formula & symmetry & case & method & remark & result & experiment \\
\hline
Au & Im-3m & Be substituting for Au, 1 in 32 & r2SCAN+SOC & - & density of states within about 0.4 eV of the Fermi energy 0.285 states/eV per atom & - \\
CsCdZn$_3$As$_3$ & Pmm2, #25 & neutral missing arsenic atom (next to 2 Cd and 2 Zn), 32-atom simulation cell & LDA & doubtful & net μ$_{spin}$ per cell 0.000 Bohr magnetons; largest on-site spin moment 0.000 Bohr magnetons & - \\
Y$_3$PtPd$_2$Sn$_3$ & P$\bar{6}$2m, #189 & - & PBEsol & - & bulk modulus 111 GPa & - \\
PdNi$_2$Sn$_4$ & R$\bar{3}$m, #166 & - & PBEsol & - & density of states within about 0.2 eV of the Fermi energy 0.347 states/eV per atom; Voigt–Reuss–Hill shear modulus 49.19 GPa; aggregate Young's modulus Y (VRH) 128.9 GPa; elastic stiffness constant C$_{11}$ 167.6 GPa; elastic stiffness constant C$_{12}$ 94.40 GPa; elastic stiffness constant C$_{13}$ 75.43 GPa & - \\
AlB2-type TaB2 & P6/mmm & (11-20) surface, 7.7 Å film & r²SCAN & - & density of states within about 0.2 eV of the Fermi energy 0.224 states/eV per atom & - \\
TaCrAlC & - & thin film exposing the (10$\bar{1}$0) face, slab thickness of about 8 Å, indexed in the ordered cell, Al atoms nearest the surface replaced with Si & r²SCAN & - & density of states within about 0.2 eV of the Fermi energy 0.535 states/eV per atom; spin polarization near E$_F$ 11.60 %; largest on-site spin moment 2.937 Bohr magnetons & - \\
(311) MoCr surface & Fd$\bar{3}$m, #227 & d$_{slab}$ = 7.2 Å & PET-OMat-S (machine-learned potential) & - & surface energy γ 3.2 J/m^2 & - \\
Ag3O4 & P21/c & (010) surface, 4.6 Å film & LDA & doubtful: it includes the strain energy of another functional's geometry & surface energy γ 1.2 J/m^2 & - \\
Sc$_3$RuPt$_2$ & - & thin film exposing the (10$\bar{1}$0) face, thickness ≈ 12 Å, indexed as {211} in the underlying cubic cell & vdW-DF-C09 & - & density of states within about 0.2 eV of the Fermi energy 0.504 states/eV per atom & - \\
Ru$_2$GaP & P4/mmm, #123 & neutral missing gallium atom, supercell size: 32 atoms, reference: pure elements & PET-OMAD-S (machine-learned potential) & - & energy of formation 1.2 eV & - \\
Hf$_3$PdNiAuAl$_3$ & P3, #143 & - & r2SCAN+SOC & - & density of states within about 0.4 eV of the Fermi energy 0.505 states/eV per atom & - \\
CaPS$_3$ & P2$_1$/c, #14 & antimony-for-sulfur substitution (site 2 of 3), 1 of 24 replaced & HSE12s & - & calculated widest band gap in the vicinity of the Fermi level 1.899 eV; calculated electronic gap between occupied and empty levels 1.021 eV; net μ$_{spin}$ per cell 1 Bohr magnetons & - \\
Ga$_7$As$_5$Sb$_2$ & P1, #1 & neutral missing antimony atom (site 2 of 2), 28-atom simulation cell & HSE06 & - & calculated widest band gap in the vicinity of the Fermi level 0.290 eV; calculated electronic gap between occupied and empty levels 0.000 eV & - \\
Cd$_2$HgTe$_3$ & - & thin film exposing the (010) face, thickness ≈ 14 Å, indexed as {110} in the underlying cubic cell & LDA & - & ionisation energy 5.2 eV & - \\
TaRhP & Pnma & (001) surface, 3.6 Å film & r2SCAN+D3(BJ)-ATM & - & surface energy γ 2.5 J/m^2 & - \\
TaPdNiTe3 & - & neutral Ta vacancy in a sheet, 36-atom cell & vdW-DF-cx & - & density of states within about 0.4 eV of the Fermi energy 0.597 states/eV per atom & - \\
(10$\bar{1}$1) BaMg$_2$P$_2$O$_8$ surface & P$\bar{3}$, #147 & d$_{slab}$ = 12.0 Å & HISS & - & calculated electronic band gap 6.8 eV & - \\
Ta$_2$AuAl & - & thin film exposing the (110) face, approximately 8 Å thick & HSE06 & - & density of states within about 0.2 eV of the Fermi energy 0.484 states/eV per atom & - \\
BaMg$_6$Ag$_2$Au$_2$ & Amm2, #38 & - & r²SCAN & - & volume per atom 22 Å³/atom & - \\
zinc bromide (ZnBr$_2$) & I$\bar{4}$2d, #122 & - & SOGGA & doubtful: it includes the strain energy of another functional's geometry & heat of formation -1.0 eV per atom & ZnBr2 (I41/acd): formation enthalpy = -328.7 kJ/mol (298 K) \\
orthorhombic-II hafnium oxide & - & titanium-for-hafnium substitution, 1 of 16 replaced & PBEsol+DMFT & - & largest local d moment surviving at long times in the paramagnet 0.012 Bohr magnetons; highest instantaneous on-site magnetic moment of the d electrons 1.160 Bohr magnetons & - \\
α-tantalum hemicarbide & - & nickel-for-tantalum substitution, 1 of 18 replaced & PBEsol & - & substitution energy 2.6 eV & - \\
CaPd$_2$Ag$_4$ & I4/mmm, #139 & - & vdW-DF3-opt1 & - & density of states within about 0.4 eV of the Fermi energy 0.343 states/eV per atom & - \\
Hf3TaN4 & Pmm2 & - & r2SCAN+SOC & - & density of states within about 0.4 eV of the Fermi energy 0.307 states/eV per atom & - \\
WSi$_4$C$_5$ & R3m, #160 & - & GFN1-xTB (tight binding) & - & bulk modulus 193 GPa & - \\
LaPtSbO$_6$ & P312, #149 & neutral native antimony interstitial, supercell size: 54 atoms, reference: pure elements & OFR2 & doubtful: it includes the strain energy of another functional's geometry & energy of formation 2.4 eV & - \\
La$_5$In$_2$As & I4/mcm, #140 & germanium-for-arsenic substitution, 1 of 4 replaced & r²SCAN & - & lattice parameter along the a axis 8.797 angstrom; length of lattice vector c 12.77 angstrom; average nearest-neighbor distance at the 10-coordinate dopant site 3.392 angstrom; relative change in volume per atom 0.278 % & - \\
Y$_2$Rh$_3$Cu & R$\bar{3}$m, #166 & gold-for-copper substitution, 1 of 4 replaced & r²SCAN & - & density of states within about 0.4 eV of the Fermi energy 0.701 states/eV per atom & - \\
Sn$_3$Ge$_{13}$ & Cm, #8 & - & PBEsol0 & - & calculated widest band gap in the vicinity of the Fermi level 0.550 eV; calculated electronic gap between occupied and empty levels 0.550 eV & - \\
Ge2N2O & Cm & Cd substituting for Ge, 1 in 12 & PBEsol & - & net μ$_{spin}$ per cell 2 Bohr magnetons; largest on-site spin moment 0.410 Bohr magnetons & - \\
PtSeTe & P2$_1$/m, #11 & - & mBEEF & - & density of states within about 0.2 eV of the Fermi energy 0.315 states/eV per atom & - \\
ytterbium rhodium silicide (YbRh$_2$Si$_2$) & I4/mmm, #139 & neutral missing silicon atom, supercell size: 25 atoms, reference: pure elements & OFR2 & doubtful: it includes the strain energy of another functional's geometry & energy of formation 3.5 eV & - \\